Simulation summary

SiO₂ (amorphous, 4.1 surface F per nm²), C atom (bonded to 3 C and Hf; one of 2 alike) of intact adsorbed Hf(MeCp)2Me(OMe), surface coverage 0.69 nm⁻²
functional: r2SCAN+rVV10
remark: one small patch, and a learned potential made the glass; the surface is metastable, as it has a lower form; partly dissociated, with a bond stretched by over 18%
smallest bonded C–C distance: 1.41 Å
maximum bond distance r_max(C–C): 1.49 Å
bonded C–Hf distance: 2.57 Å
vertical distance above the highest heavy atom of the adsorbate-free surface: 2.5 Å

gaseous Hf(CH2tBu)Cl3, name: trichloro(neopentyl)hafnium
functional: G0W0@ωB97X-D3(BJ)//ωB97X-D3(BJ)
remark: not checked against measurements
binding energy of the occupied level numbered 13 from the HOMO, degenerate sets counted once: 15.8 eV
binding energy of the occupied level numbered 14 from the HOMO, degenerate sets counted once: 18.1 eV
binding energy of the occupied level numbered 15 from the HOMO, degenerate sets counted once: 21.7 eV
binding energy of the occupied level numbered 16 from the HOMO, degenerate sets counted once: 22.5 eV
binding energy of the occupied level numbered 17 from the HOMO, degenerate sets counted once: 24.7 eV
binding energy of the occupied level numbered 18 from the HOMO, degenerate sets counted once: 26.0 eV

a-Al₂O₃ on a-In₃GaZn₂O₈, Zn atom (bonded to 4 O at 1.91 to 2.05 Å; 1.7 Å from the defect's centre; 5.2 Å into the amorphous In3GaZn2O8 from the interface) at an O vacancy (charge +2; 5.2 Å into the amorphous In3GaZn2O8 from the interface) in a stack
functional: r2SCAN ΔSCF on HSE06 geometries
remark: atoms' shifts narrowly missed their lab check; one small model of the interface; includes a wider rearrangement of the stack
Zn 2p core-level shift with respect to the mean binding energy in the interior of a-In₃GaZn₂O₈ without the defect: 0.70 eV

alpha-calcium difluoride, Au interstitial (Auᵢ)
functional: r2SCAN with HSE06 band edges
remark: a lower state may be missing; the guest may have taken a host atom's site
zero-phonon line energy E_ZPL for capture of a hole by the defect with charge -1: 5.67 eV
E_rel (h⁺ capture at q = -1): 2.13 eV
emission bandwidth at 300 K for hole capture by a center of charge -1: 0.82 eV

a-HfO₂ on a-In₃GaZn₂O₈, O atom (bonded to 1 Zn at 1.98 Å and 2 Hf at 2.02 to 2.04 Å; 2.2 Å from the defect's centre; 1.5 Å into the amorphous HfO2 from the interface) at an O vacancy with added NH (charge +2; 0.4 Å into the amorphous In3GaZn2O8 from the interface) in a stack
functional: HSE06 ΔSCF
remark: atoms' shifts narrowly missed their lab check; one small model of the interface; includes a wider rearrangement of the stack; the passivant doesn't stay bonded at the defect; a lower structure may be missing
defect-induced shift in the O 1s binding energy of the same atom: 0.62 eV

InSb (F-43m) with Cd on 3.12% of the In sites (4.5×10²⁰ cm⁻³), periodic array of neutral dopants, at the undoped r2SCAN+rVV10 lattice, no spin-orbit coupling
functional: HSE06 on r2SCAN geometries
remark: this method missed its lab check
calculated bandgap shift of the undoped host with the same number of holes and a uniform compensating background: -0.012 eV
optical gap widening in a charged cell of the undoped host with as many holes and a uniform negative background: 0.392 eV
hole optical effective mass (undoped host, same hole concentration, jellium background): 0.369 m_0
unscreened intraband plasma energy ħω_p of the undoped host cell charged with an equal number of holes in jellium: 1.30 eV

(0001) slab in vacuum with 7 cation layers cleaved from bulk wurtzite AlN (space group P6_3mc), 2×2 surface cell, positive face with 3 OH⁻ added, negative face with 3 H⁺ added, 1 Y replacing Al per 33 Å² cell, located in the negative face's outermost cation layer
functional: PBEsol on r2SCAN+rVV10 geometries
remark: the same calculation in r2SCAN+rVV10 missed its lab check; includes a lasting rearrangement of the host
E_seg (vs. film center, negative = favorable): 0.006 eV per Y

Si(110) surface with all other sites capped by H, band of the Si-Cl stretch of Cl bonded to Si (mixed with the motion of the slab's own bonds; one mode per cell) at the reacting site after the step SiCl4(g) → SiCl3* + Cl* (at two bonded surface atoms (bare Si and bare Si)), 1.3 nm² per periodic cell
functional: DFT (PBEsol)
remark: the product may have lower forms
average length of the stretching bonds: 2.092 Å

S in place of Si at the (101) twin boundary in C54-phase TiSi₂, areal solute density 1.24 atoms/nm², lattice parameters ordered a < b < c
functional: PBEsol + Landauer transport
remark: the same calculation in r2SCAN missed its lab check on pure metals' clean boundaries; the solute hardly binds there; the solute's site lies off the boundary plane; may not be converged
added area-specific resistance vs. the undoped boundary: 0.233 fΩ m²
RA product: 1.20 fΩ m²
mean probability of electron backscattering at the interface: 43.6 %
Landauer conductance divided by cross-sectional area: 0.3625 ×10¹⁵ S/m²

clean (100) surface of copper, C atom (bonded to 3 F and C; one of 2 alike) of intact adsorbed hexafluoroacetylacetone (enol), surface coverage 0.99 nm⁻²
functional: RPBE ΔSCF on r2SCAN+rVV10 geometries
remark: its lab check passed, but had no case like this
C 1s core-level binding energy relative to EF (calibrated against one experimental peak): 291.17 eV

cleavage of hydrogen from surface-bound CH₃, with CH₂ and H both staying adsorbed, on Mo₅Si₃(110) terminated by silicon
functional: harmonic transition-state theory on rev-vdW-DF2
remark: this method missed its lab check on barriers; the barrier may be too low, as DFT didn't follow the whole path
log10(k1/s⁻¹), forward step, T = 200 °C: 4.6
log10(k1/s⁻¹), forward step, T = 300 °C: 6.1
log10(k1/s⁻¹), forward step, T = 400 °C: 7.1
log10 of the reverse reaction rate per site in s⁻¹ at unit coverages and 300 °C: 5.5

tungsten monocarbide [P6̄m2, no. 187], Ga diffusion by exchange with a vacancy, C-site substitutional–vacancy pair, vacancy also on the C site
functional: optB86b-vdW on r2SCAN geometries
remark: not checked against measurements; activation energies built on it missed their lab check
migration energy in the (001) plane: 3.22 eV
upper limit on the migration energy for diffusion in all three dimensions: 5.85 eV
maximum saddle-point energy of the dopant-moving jumps, with the lowest dopant–vacancy pair as zero: 2.05 eV